Ga1 O2 Pt1 [R-3m, No. 166] / r²SCAN / mean atomic volume: 11.2 Å³/atom
Ca1 F4 Li2 [I422, No. 97] / HSE06 / computed band-gap energy: 9.87 eV
Ba2 In1 Li1 O4 [I-4, No. 82] / r²SCANh / net magnetic moment μ: 0.00 μB per atom
Mo2 N3 V1 [Pmn21, No. 31] / r²SCAN / shear modulus: 249.7 GPa / Young modulus: 606 GPa
chalcopyrite copper aluminium disulphide / DD-r²SCANH with spin-orbit coupling / computed band-gap energy: 3.47 eV; vs expt.: band gap 3.5 eV (chalcopyrite)
K4CdSbAs [R3m] / r²SCAN / net magnetic moment μ: 0.00 μB per atom
Ag2 Mg1 [Cmcm, No. 63], NSP calculation / r²SCAN / computed band-gap energy: 0.00 eV
SrNiPd4 [P-6m2] / r²SCAN / density: 8.80 g/cc / E_hull (compound itself excluded from the hull): 75 meV/atom / crystal binding energy relative to isolated atoms: 4.10 eV/atom / N(EF): 0.60 per eV per atom
Ca3 Pb2 Po6 Sn2 Sr1 Te2 [Fmmm, No. 69] / HSE06 with spin-orbit coupling / Eg (HSE06+SOC): 0.00 eV / E_inv (HSE06, negative for inverted bands): -0.63 eV
NdTiTe3 [Pnma] / r²SCAN+rVV10 / E_form: -1.27 eV/atom
Fe3 K1 O6 Sr1 [C2221, No. 20] / r²SCAN / mean atomic volume: 16.9 Å³/atom
B4 Cd1 Hf3 [P-6m2, No. 187] / r²SCAN / shear modulus: 115.7 GPa / Young modulus: 283 GPa